HSE06+D3(BJ) run on rhombohedral S (R-3m), at 1.5 GPa finished: computed band gap = 0.00 eV; vs experiment: S (Fddd) at ambient pressure: band gap 2.5 eV
mBJ run on orthorhombic InO (Immm) finished: computed band gap = 1.91 eV
LAK run on hexagonal MoWTa2Se8 (P-6m2) finished: computed band gap = 0.00 eV
vdW-DF-C09 run on rhombohedral InAg2CuY4 (R-3m), cell parameters taken from La4CuAg2In finished: computed band gap = 0.00 eV
revM06 run on rhombohedral Mg2SrAs2O8 (R-3) finished: computed band gap = 7.66 eV
rMS-RPBEl run on ScMn3Pd12 (P4/mmm) finished: computed band gap = 0.00 eV
GW (G₀W₀@HSE06) run on rhombohedral OsLiF6 (R-3) finished: computed band gap = 6.22 eV
r2SCAN run on anti-ReO3 Cu3N, strained +3.6% in shear between [001] and [110] (remark: doubtful: the gap is so narrow that the bands may be crossed or inverted) finished: computed band gap = 0.14 eV; vs experiment: unstrained Cu3N (Pm-3m): band gap 1.75 eV
QSGW run on cubic Xe (Im-3m), at 1 GPa finished: computed band gap = 9.94 eV; vs experiment: Xe (solid, Fm-3m) at ambient pressure: band gap 9.33 eV
HSE06 run on tetragonal B7NAs6 (I-4m2) finished: computed band gap = 1.02 eV
HSE06 run on rhombohedral CoCl3 (R-3) finished: computed band gap = 3.38 eV
r2SCAN+D3(BJ) run on Zr2TiS4Se2 (P3m1) finished: computed band gap = 0.29 eV